Simulation summary

TiS$_2$ (titanium disulfide), ultrathin sheet, on the lattice of SnS2 by PW91 -> EA 5.82 eV
Ti$_3$Nb$_2$Cr$_3$N$_8$ in Pm, +1.2% biaxial strain in the (010) plane by DFT-PBEsol -> distance from Ti to its farthest first-shell neighbor 2.193 Å, (010) out-of-plane strain -0.841 %
Re$_2$MoS$_5$Se, ultrathin sheet by DFT-PBE -> average nearest-neighbour interatomic distance 2.393 Å, height difference Δz between the highest and lowest atoms 3.379 Å, lattice parameter a 3.106 Å, unit-cell parameter b 17.37 Å, avg. NN distance at the Re site (6 neighbors) 2.423 Å
LiH$_2$N in P4$_2$/ncm by HSEsol -> theoretical minimum direct energy gap 4.854 eV
WCr$_2$Si$_6$ in C222 by MACE-MPA-0+D3(BJ) (machine-learned potential) -> average volume per atom 12.2 A^3/atom
PbSrZr$_2$O$_6$ in Fm$\bar{3}$m by DFT (LDA) -> VRH Poisson's ratio 0.282, speed of sound (longitudinal, polycrystalline) 6.636 km s⁻¹, transverse sound velocity v$_t$ of the polycrystalline aggregate 3.657 km s⁻¹, Debye characteristic temperature from elastic data 505.0 K
CdAsTe$_3$ in C2/m by optB88-vdW -> average volume per atom 33.8 A^3/atom
Fe$_6$PtCo in P4/mmm, +3% biaxial strain in the (110) plane by MACE-MPA-0 (machine-learned potential) -> energy difference ΔE with respect to the unstrained lattice 15.30 meV per atom, avg. in-plane stress (+ = tension) 6.649 GPa
SnI2, sheet, on the lattice of GeI2 by DFT-PBE -> ionization potential 5.62 eV
Hf3Ti5N8 in P2/m by PET-OMat-S (machine-learned potential) -> G$_H$ 146.2 GPa, polycrystalline Young's modulus (Hill) 367.8 GPa, VRH Poisson's ratio 0.258, speed of sound (longitudinal, polycrystalline) 7.135 km s⁻¹, transverse sound velocity v$_t$ of the polycrystalline aggregate 4.076 km s⁻¹, Debye characteristic temperature from elastic data 616.6 K
ZrO2 in P42/nmc by DFT-PBEsol -> total (electronic + ionic) dielectric constant 50.0 [expt.: static permittivity = 26 (tetragonal, ceramic, 298 K, at 100 kHz)]
FeNi in Pm$\bar{3}$m by DFT-PBEsol -> average DOS within approximately ±0.2 eV of the Fermi level 1.638 states/eV per atom, Fermi-surface average of v$_F$ 2.613 10⁵ m/s, spin polarisation in the vicinity of the Fermi level -79.50 %, maximum local spin moment 2.819 μ_B [expt.: Fe0.5Ni0.5 (alloy, Fm-3m): ordered moment = 2.54 μB (single crystal, for Fe, 300 K, disordered, neutron scattering)]